First-principles data

We ran r²SCAN on RbLi2SbS4 (space group I-42m) and found that its net spin moment is 0.00 Bohr magnetons per atom.

We ran r²SCAN on Li2MgGe5 (space group I-42d) and found that its net spin moment is 0.00 Bohr magnetons per atom.

We ran r2SCAN+rVV10 on GaCuTiGe (space group P4/nmm, no. 129) and found that its net spin moment is 0.00 Bohr magnetons per atom.

When CuDyAs2 (space group P4/nmm, no. 129) is calculated with r²SCAN (remark: 4f moments left out), the net spin moment is 0.00 Bohr magnetons per atom.

We ran r²SCAN on LuSc3N4 (space group Pm-3m) and found that its net spin moment is 0.00 Bohr magnetons per atom.

We ran r2SCAN+rVV10 on PtNa2Se2 (space group Cmc21, no. 36) and found that its net spin moment is 0.00 Bohr magnetons per atom.

We ran r²SCAN on FeTlO2 (space group R-3c, no. 167) and found that its net spin moment is 0.00 Bohr magnetons per atom.

When Be2H7P3O7 (space group P1, no. 1) is calculated with GGA-PBE, the net spin moment is 0.00 Bohr magnetons per atom.

We ran r2SCAN+U+rVV10 on FeI3 (space group C2/m) and found that its net spin moment is 0.00 Bohr magnetons per atom.

When Bi4Al2Sr3 (space group C2/c, no. 15) is calculated with GGA-PBE, the net spin moment is 0.00 Bohr magnetons per atom.

We ran r²SCAN on SrNi2AsP (space group P4/nmm) and found that its net spin moment is 0.00 Bohr magnetons per atom.

When AuCeKS3 (space group Cmcm, no. 63) is calculated with r2SCAN+rVV10, the net spin moment is 0.00 Bohr magnetons per atom.

We ran GGA-PBE on Al2Pd5La (space group I4/mmm, no. 139) and found that its net spin moment is 0.00 Bohr magnetons per atom.

When TlTaO2I2 (space group P4/mmm) is calculated with r2SCAN+rVV10, the net spin moment is 0.00 Bohr magnetons per atom.

We ran GGA-PBEsol on LiPd2H2 (space group P-3m1) and found that its net spin moment is 0.00 Bohr magnetons per atom.

We ran r²SCAN on AlMg2CuSe4 (space group Pmn21, no. 31) and found that its net spin moment is 0.00 Bohr magnetons per atom.

We ran r²SCAN on NbLi2NaO4 (space group P21/m, no. 11) and found that its net spin moment is 0.00 Bohr magnetons per atom.

When Na2S3O10 (space group C2) is calculated with r²SCAN, the net spin moment is 0.00 Bohr magnetons per atom.

We ran GGA-PBEsol on Ru3Pa2Si (space group R-3m, no. 166) and found that its net spin moment is 0.00 Bohr magnetons per atom.

When YGe3 (space group Cmcm, no. 63) is calculated with GGA-PBE, the net spin moment is 0.00 Bohr magnetons per atom.

We ran r2SCAN+rVV10 on orthorhombic silicon(IV) sulfide and found that its net spin moment is 0.00 Bohr magnetons per atom.

We ran r²SCAN on GdInO3 (space group P63/mmc) and found that its net spin moment is 0.00 Bohr magnetons per atom.

We ran r²SCAN on ZrAl2MgN4 (space group I-4, no. 82) and found that its net spin moment is 0.00 Bohr magnetons per atom.

We ran r2SCAN+rVV10 on TlRbTe (space group F-43m, no. 216) and found that its net spin moment is 0.00 Bohr magnetons per atom.

When BiLi3N2 (space group P-3m1, no. 164) is calculated with r²SCAN, the net spin moment is 0.00 Bohr magnetons per atom.

We ran r²SCAN on MgIr5Zn2B2 (space group Cmmm) and found that its net spin moment is 0.00 Bohr magnetons per atom.

We ran GGA-PBE on Zn2Fe (space group P4/mmm, no. 123) and found that its net spin moment is 0.00 Bohr magnetons per atom.

When TaNbSi (space group Fmmm) is calculated with r²SCAN, the net spin moment is 0.00 Bohr magnetons per atom.

When Se6Br2 (space group C2) is calculated with r2SCAN+rVV10, the net spin moment is 0.00 Bohr magnetons per atom.

We ran r2SCAN+U on Mn5O6 (space group C2, no. 5) (remark: the magnetic order is undecided) and found that its net spin moment is 1.18 Bohr magnetons per atom.

We ran r2SCAN+D4 on Si4H11Cl3 (space group P1, no. 1) and found that its net spin moment is 0.00 Bohr magnetons per atom.

We ran r2SCAN+rVV10 on BiNaRb2Br6 (space group Fm-3m, no. 225) and found that its net spin moment is 0.00 Bohr magnetons per atom.